{"formula": "Sn-doped Nb(110) (one substitutional Sn in the topmost layer)", "xc": "RPBE on rescaled rev-vdW-DF2 geometries", "remark": "the same calculation in rev-vdW-DF2 missed its lab check on pure metals", "substitution energy (Sn taken from solid α-Sn, Nb returned to solid Nb) [eV]": -1.53, "segregation energy (from the like site 4.6 Å deep, negative if this site is favored) [eV]": -0.97}
{"formula": "the gas-phase ligand exchange AlF3 + Si2H6 → AlHF2 + SiH3SiH2F", "xc": "transition-state theory with Eckart tunneling on ωB97M-V//ωB97X-D3(BJ)", "remark": "not checked against measurements", "log10 of the rate constant in cm³ molecule⁻¹ s⁻¹ (100 °C, high-pressure limit)": -18.3, "log10 of the rate constant in cm³ molecule⁻¹ s⁻¹ (200 °C, high-pressure limit)": -17.4, "log10 of the rate constant in cm³ molecule⁻¹ s⁻¹ (300 °C, high-pressure limit)": -16.7, "log10 of the rate constant in cm³ molecule⁻¹ s⁻¹ (400 °C, high-pressure limit)": -16.2}